First-principles data

1. P impurity at the (20-21) symmetric tilt boundary with [1-210] tilt axis in hexagonal close-packed Ru, Γ = 1/0.72 atoms/nm²: GGA-PBEsol (remark: the same calculation in r2SCAN missed its lab check) segregation energy from a substitutional site in bulk Ru (negative if bound) (most stable site) -1.32 eV